DFT results

KCuSe (P6_3/mmc), Br_Se, 1-in-8 replacement / PET-OMat-S (machine-learned potential) / substitution energy 0.65 eV
MoN (Pm-3m), F substituting for N, 1 in 12 / PBEsol+D3(BJ)-ATM / substitution energy -1.77 eV
H3GaNF3 (C2), Zn substituting for Ga, 1 in 6 / PET-OMat-S (machine-learned potential) / substitution energy 1.97 eV
dinickel germanide (Ni2Ge) (P-62m), Al_Ge (site 1 of 2), 1-in-9 replacement / PET-OMat-S (machine-learned potential) / substitution energy -0.33 eV
K2NiF4-type dicalcium silicate (I4/mmm), Ru_Si, 1-in-5 replacement / DFT-r2SCAN / substitution energy 6.28 eV
strontium stannate (SrSnO3) (Imma), Si_O (3-fold site), 1-in-18 replacement / DFT-r2SCAN / substitution energy 8.56 eV
MgLaPt (P4/nmm), Ag_Mg, 1-in-8 replacement / DFT-PBEsol / substitution energy 0.01 eV
Ba3ScIr2O9 (P-3m1), K substituting for Ba (site 1 of 2), 1 in 6 / DFT-PBEsol / substitution energy 3.34 eV